Calculated properties

ZrPd$_2$Cu in Pmmn, Ta replacing Zr, 1 in 8 / HSE06 hybrid DFT / substitution energy E$_{sub}$: 1.3 eV
Sc$_4$RhPd$_2$In in R$\bar{3}$m, Zn replacing Pd, 1 in 8 / MACE-MPA-0 (machine-learned potential) / substitution energy E$_{sub}$: 1.0 eV
TiAu$_3$Zn$_2$ in P4/mmm, Mg replacing Zn, 1 in 8 / PET-OMat-S (machine-learned potential) / substitution energy E$_{sub}$: -0.7 eV
ScSbSe$_2$Te in P1, As replacing Te (next to 2 Sb and 1 Sc), 1 in 6 / rMS-RPBEl (remark: doubtful: it includes the strain energy of another functional's geometry) / substitution energy E$_{sub}$: 1.0 eV
LiCd$_2$InTe$_4$ in I$\bar{4}$2m, Mg replacing In, 1 in 4 / PBEsol+D3 / substitution energy E$_{sub}$: 0.1 eV
AgAlSnSe4 in Imma, P substituting for Se (next to 1 Ag, 2 Al and 1 Sn), 1 in 16 / SevenNet-l3i5 (machine-learned potential) / substitution energy E$_{sub}$: 1.1 eV
ScTe in P63/mmc, Se substituting for Te (site 2 of 2), 1 in 16 / PBEsol+SOC / substitution energy E$_{sub}$: -0.7 eV
Rb$_2$VF$_4$ in I4/mmm, Cs replacing Rb, 1 in 8 / r2SCAN meta-GGA / substitution energy E$_{sub}$: 0.1 eV
ErMn$_2$Si$_2$ in I4/mmm, Hf replacing Er, 1 in 5 / PET-OMat-S (machine-learned potential) / substitution energy E$_{sub}$: 0.4 eV
Ni2Si3 in P63/mmc, Co substituting for Ni, 1 in 12 / HSE06 hybrid DFT / substitution energy E$_{sub}$: 0.4 eV
As$_2$Te$_3$ in P$\bar{1}$, P replacing As (3-fold site), 1 in 20 / HSE06+D3(BJ) (remark: doubtful: it includes the strain energy of another functional's geometry) / substitution energy E$_{sub}$: 0.4 eV
Ba$_5$V$_5$O$_{14}$ in P$\bar{3}$m1, Nb replacing vanadium (site 2 of 3), 1 in 5 / DFT (PBEsol) / substitution energy E$_{sub}$: 0.3 eV
Hf$_3$ZrS$_2$Se$_6$ in P3m1, Br replacing S (site 1 of 2), 1 in 8 / HSE06+D3(BJ) (remark: doubtful: it includes the strain energy of another functional's geometry) / substitution energy E$_{sub}$: 0.6 eV
Cu$_2$CrSe$_4$ in P$\bar{4}$2m, vanadium replacing Cr, 1 in 4 / rev-vdW-DF2 / substitution energy E$_{sub}$: -1.1 eV
Ga$_2$AlP$_3$ in Pm, Cd replacing Al (site 1 of 2), 1 in 4 / SCAN+rVV10 (remark: doubtful: it includes the strain energy of another functional's geometry) / substitution energy E$_{sub}$: 2.3 eV
chalcopyrite CdGeP$_2$ in I$\bar{4}$2d, Si replacing P, 1 in 16 / DFT (PBEsol) / substitution energy E$_{sub}$: 1.4 eV
RhPt2 in I4/mmm, Ni substituting for Rh, 1 in 9 / r2SCAN meta-GGA (remark: doubtful: it includes the strain energy of another functional's geometry) / substitution energy E$_{sub}$: -0.5 eV
Zr2Ir3PtSi4 in C222, Hf substituting for Zr, 1 in 6 / HSE06 hybrid DFT / substitution energy E$_{sub}$: 0.4 eV
B1 ScS, Mg replacing Sc, 1 in 16 / r2SCAN meta-GGA / substitution energy E$_{sub}$: 1.1 eV
Ni3In in P63/mmc, Cd substituting for In, 1 in 6 / rVV10 (remark: doubtful: it includes the strain energy of another functional's geometry) / substitution energy E$_{sub}$: 0.7 eV
HfPtGa in P$\bar{6}$2c, Ta replacing Hf, 1 in 12 / HSE06 hybrid DFT (remark: doubtful: it includes the strain energy of another functional's geometry) / substitution energy E$_{sub}$: 1.4 eV
L12 TiAl$_3$ in Pm$\bar{3}$m, Zr replacing Ti, 1 in 8 / HSE06 hybrid DFT / substitution energy E$_{sub}$: -0.4 eV
Zr2TaSe6 in P-1, Sb substituting for Se (next to 2 Ta and 1 Zr), 1 in 24 / rVV10 / substitution energy E$_{sub}$: 1.8 eV
Ta$_3$Sn in Pm$\bar{3}$n, W replacing Ta, 1 in 24 / r2SCAN+SOC (remark: doubtful: it includes the strain energy of another functional's geometry) / substitution energy E$_{sub}$: 0.3 eV
TiAu$_2$ in I4/mmm, Sc replacing Ti, 1 in 9 / DFT (PBEsol) / substitution energy E$_{sub}$: -1.1 eV
MgZn$_3$S$_4$ in P$\bar{4}$3m, Bi replacing S, 1 in 16 / DFT-LDA (remark: doubtful: it includes the strain energy of another functional's geometry) / substitution energy E$_{sub}$: 4.5 eV
ScHfPd$_6$ in P6$_3$/mmc, La replacing Sc, 1 in 4 / HSE06 hybrid DFT (remark: doubtful: it includes the strain energy of another functional's geometry) / substitution energy E$_{sub}$: 0.6 eV
BaWO$_4$ in C2/c, Zn replacing W, 1 in 4 / r2SCAN+rVV10 (remark: doubtful: it includes the strain energy of another functional's geometry) / substitution energy E$_{sub}$: 11.9 eV
β-GaS in P6$_3$/mmc, Bi replacing S, 1 in 16 / r2SCAN+D3(BJ) / substitution energy E$_{sub}$: 3.1 eV
Ga$_5$PAs$_3$Sb in Cm, S replacing Sb, 1 in 5 / DFT (PBEsol) (remark: doubtful) / substitution energy E$_{sub}$: -0.6 eV
TaNi$_6$Zn in P4/mmm, Sn replacing Ta, 1 in 4 / DFT (PBEsol) / substitution energy E$_{sub}$: 1.2 eV
AgZn2GaSe4 in Pm, Br substituting for Se (next to 1 Ga and 3 Zn), 1 in 16 / DFT-LDA (remark: doubtful: it includes the strain energy of another functional's geometry) / substitution energy E$_{sub}$: 0.5 eV